{"formula": "TaMo₂C₃", "sg": "No. 187", "case": "[0001] axis strained uniaxially by +1.6%", "xc": "PBE", "average Poisson strain [%]": -0.310}
{"formula": "HfZr₂Ta₂N₅", "sg": "No. 166", "xc": "PBE", "remark": "doubtful: it includes the strain energy of another functional's geometry", "formation energy from the elements [eV/atom]": -1.40}
{"formula": "IrRhCo₂", "sg": "No. 166", "xc": "LDA", "magnetic moment per atom [μB per atom]": 0.97}
{"formula": "Tl₄O₃", "case": "2D sheet, -1% in-plane biaxial strain", "xc": "vdW-DF-cx", "calculated VBM–CBM gap [eV]": 0.98}
{"formula": "ordered Ga₀.₆Al₀.₄P", "sg": "No. 119", "xc": "WC", "conduction-band effective mass [m0]": 0.31}
{"formula": "ordered In₀.₈Ga₀.₂P₀.₂Sb₀.₈", "sg": "No. 8", "case": "-1% biaxial strain parallel to (010)", "xc": "PBE", "energy difference ΔE with respect to the unstrained lattice [meV atom⁻¹]": 2.100, "mean in-plane stress (negative in compression) [GPa]": -0.871}
{"formula": "VNbSi2", "sg": "Pmmm", "case": "on the lattice of ZrNbSi2", "xc": "PBE", "calculated VBM–CBM gap [eV]": 0.00}
{"formula": "PbZrO₃", "sg": "No. 38", "xc": "SevenNet-0 (machine-learned potential)", "formation energy from the elements [eV/atom]": -2.46}